Compound & Symmetry & Theory & Remark & Energy per atom referenced to the P6222 structure [meV atom⁻¹] \\
\hline
alpha-cristobalite SiO$_2$ & - & PW91 & doubtful: it includes the strain energy of another functional's geometry & -11.08 \\
rutile SnO2 & P42/mnm & r²SCAN & doubtful: it includes the strain energy of another functional's geometry & -492.2 \\
LuPO$_4$ & P2$_1$/c, #14 & PBE+D3(BJ) & doubtful: it includes the strain energy of another functional's geometry & -24.64 \\
WSi$_2$ & Fm$\bar{3}$m, #225 & LDA (VWN) & doubtful: it includes the strain energy of another functional's geometry & 835.2 \\